Calculated properties

formula	case	method	hole eff. mass (directional harmonic avg.) [m0]	elastic strain energy [meV/atom]	average in-plane stress σ2D (+ tensile, − compressive) [N/m]
Mo2W2Se3STe4	2D form, +1% biaxial strain in its plane	r²SCAN	5.049	2.491	1.247